crystal & symmetry & system & method & remark & result & measured \\
\hline
BiInK2Br6 & R3 & - & r²SCAN+SOC & - & calculated widest gap near the Fermi level 0.944 eV; calculated gap between filled and empty levels 0.944 eV & - \\
ZrGe2N4 & Cc & Sc substituting for Zr, 1 in 4 & PBEsol & doubtful & calculated widest gap near the Fermi level 1.303 eV & - \\
Ca4MgS5 & Immm & neutral Ca interstitial, 30-atom cell & HSE06 & - & calculated widest gap near the Fermi level 3.488 eV; calculated gap between filled and empty levels 0.000 eV & - \\
gallium phosphide & P4_2/mnm & As at the P position, on 1 of 16 sublattice sites & PBEsol & - & calculated widest gap near the Fermi level 0.983 eV; calculated gap between filled and empty levels 0.983 eV & undoped GaP (phase not stated): band gap = 2.2 eV (indirect, at 0 or 4 K) \\
HgCd2STe2 & I-4m2 & I at the S position, on 1 of 5 sublattice sites & HSE06 & - & calculated widest gap near the Fermi level 0.759 eV; calculated gap between filled and empty levels 0.000 eV & - \\
Sr2ZnNBi & P2_1/m & Se at the Bi position, on 1 of 6 sublattice sites & HSE06 & - & calculated widest gap near the Fermi level 0.537 eV; calculated gap between filled and empty levels 0.000 eV & - \\
Ge8SSe2Te5 & P1 & - & HSE06 & - & calculated widest gap near the Fermi level 0.642 eV; calculated gap between filled and empty levels 0.642 eV & - \\
PdK5O2Br & P4/mmm & Sr at the K position (10-fold site), on 1 of 20 sublattice sites & HSE06 & doubtful & calculated widest gap near the Fermi level 1.436 eV; net spin moment of the cell 0.497 μB; largest spin moment on one atom 0.022 μB & - \\
Zn2HgMgTe4 & I-4 & - & LDA & - & calculated widest gap near the Fermi level 0.692 eV; calculated gap between filled and empty levels 0.692 eV & - \\
chalcopyrite ZnSnP2 & I-42d & Au substituting for Sn, 1 in 8 & HSE06 & - & calculated widest gap near the Fermi level 1.133 eV; calculated gap between filled and empty levels 0.000 eV & undoped ZnSnP2 (chalcopyrite, I-42d): band gap = 1.45 eV \\
AlGaIn2P4 & P3m1 & neutral Al self-interstitial, supercell size: 32 atoms & r2SCAN & - & calculated widest gap near the Fermi level 0.232 eV; calculated gap between filled and empty levels 0.000 eV & undoped Al0.25Ga0.25In0.5P (alloy, F-43m): band gap = 2.25 eV (disordered alloy, at direct-indirect crossover composition) \\
RuCaO4 & I4_1/amd & Ir at the Ru position, on 1 of 8 sublattice sites & r2SCAN & - & calculated widest gap near the Fermi level 0.866 eV; calculated gap between filled and empty levels 0.866 eV & - \\
Zn3HgSSe3 & P1 & I at the Se position (next to 4 Zn), on 1 of 12 sublattice sites & r²SCAN+SOC & - & calculated widest gap near the Fermi level 0.875 eV; calculated gap between filled and empty levels 0.000 eV & - \\
Zn6STe5 & Pm & - & BLYP+U & - & calculated widest gap near the Fermi level 1.040 eV; calculated gap between filled and empty levels 1.040 eV & - \\
Cu3Na2KP2 & R-3m & neutral vacancy on the P sublattice, supercell size: 32 atoms & PBEsol & - & calculated widest gap near the Fermi level 0.557 eV; calculated gap between filled and empty levels 0.000 eV & - \\
MgZnCo4S8 & F-43m & neutral S vacancy (next to 3 Co and 1 Mg), 28-atom cell & HSE06 & - & calculated widest gap near the Fermi level 1.094 eV; calculated gap between filled and empty levels 1.094 eV & - \\
strontium hexafluorogermanate & R-3 & neutral vacancy on the Sr sublattice, supercell size: 32 atoms & HSE06 & - & calculated widest gap near the Fermi level 7.768 eV; calculated gap between filled and empty levels 0.064 eV; net spin moment of the cell 2 μB; largest spin moment on one atom 0.239 μB & - \\
Zn3Se2Te & P3m1 & - & DD-r²SCANH & - & calculated widest gap near the Fermi level 1.653 eV; calculated gap between filled and empty levels 1.653 eV & - \\
aluminum sulfide & C2/m & neutral vacancy on the S sublattice (site 2 of 3), supercell size: 60 atoms & vdW-DF2 & - & calculated widest gap near the Fermi level 1.267 eV; calculated gap between filled and empty levels 1.267 eV & undoped Al2S3 (P61): band gap = 4.1 eV \\
MgZn2S3 & I-4m2 & - & TASK & - & calculated widest gap near the Fermi level 4.274 eV; calculated gap between filled and empty levels 4.274 eV & - \\
antiferroelectric potassium cyanide & - & P at the N position, on 1 of 8 sublattice sites & revM06 & - & calculated widest gap near the Fermi level 6.505 eV; calculated gap between filled and empty levels 6.505 eV & - \\
InGa3P3As & Pm & - & GW (G0W0 from HSE06) & - & calculated widest gap near the Fermi level 1.893 eV; calculated gap between filled and empty levels 1.893 eV & - \\
ordered GaSe0.5S0.5 & Pmn2_1 & - & HSE06+D3(BJ) & - & calculated widest gap near the Fermi level 2.130 eV; calculated gap between filled and empty levels 2.130 eV & - \\
SnPb3Te4 & Cmmm & Se at the Te position (next to 4 Pb and 2 Sn), on 1 of 16 sublattice sites & revTPSS & doubtful: the cells may differ in a second way, such as a distortion that only some of them made, so their differences needn't come from the stated change & calculated widest gap near the Fermi level 0.481 eV; calculated gap between filled and empty levels 0.481 eV & - \\
Nb2Na2Se3S & P3m1 & neutral S self-interstitial, supercell size: 32 atoms & HSE06 & - & calculated widest gap near the Fermi level 0.962 eV; calculated gap between filled and empty levels 0.962 eV & - \\
W4STe7 & P1 & - & TASK & - & calculated widest gap near the Fermi level 0.863 eV; calculated gap between filled and empty levels 0.863 eV & - \\
Al2FeLiO6 & C2/m & Mn at the Fe position, on 1 of 5 sublattice sites & r2SCAN & not the ground state & calculated widest gap near the Fermi level 0.876 eV; calculated gap between filled and empty levels 0.166 eV & - \\
MnTiO4 & P2_1/c & - & PBEsol & - & calculated widest gap near the Fermi level 0.526 eV; calculated gap between filled and empty levels 0.526 eV & - \\
HfSc2BaO6 & Pmc2_1 & - & PBEsol & - & calculated widest gap near the Fermi level 3.521 eV; calculated gap between filled and empty levels 3.521 eV & - \\
ThZrTiO6 & Cm & neutral Ti-on-Th antisite, 36-atom cell & RS-DDH & - & calculated widest gap near the Fermi level 5.420 eV; calculated gap between filled and empty levels 5.420 eV & - \\
Li3RuO4 & P2/c & - & HSE06 & - & calculated widest gap near the Fermi level 2.755 eV; calculated gap between filled and empty levels 2.755 eV; largest spin moment on one atom 1.707 μB & - \\
GaBNP & - & neutral Ga-on-B antisite defect in a sheet, supercell size: 32 atoms & HSE06 & - & calculated widest gap near the Fermi level 2.124 eV; calculated gap between filled and empty levels 2.124 eV & - \\